Y₃LuW₄N₁₂ (C2, monoclinic); HSE06; mean bond length at the Y site for 6-fold coordination 2.403 Å; mean bond length at the Lu site for 6-fold coordination 2.337 Å
La₃Y₃P₂S₄ (Cm, monoclinic); r²SCAN; mean bond length at the Y site for 6-fold coordination 2.837 Å; mean bond length at the La site for 6-fold coordination 2.935 Å
YClBr₂ (C2/m, monoclinic); r2SCAN+D3(BJ); mean bond length at the Y site for 6-fold coordination 2.744 Å
Y₂Zr₂O₇ (C2/m, monoclinic); PBEsol; mean bond length at the Y site for 6-fold coordination 2.274 Å